Calculations on the reaction SiClF3* → SiClF2* + F* on Si/Ti-terminated C54-TiSi2(131) (axes a < b < c) with rev-vdW-DF2 (remark: DFT didn't follow the whole path) yield a Si-F bond length in the transition state (breaking bond) of 1.65 Å, an imaginary frequency of the transition state (magnitude, rigid slab) of 146 cm-1, a net QTAIM charge on the adsorbate in the transition state of -0.23 e and a ZPE correction to Ea,fwd of -0.03 eV.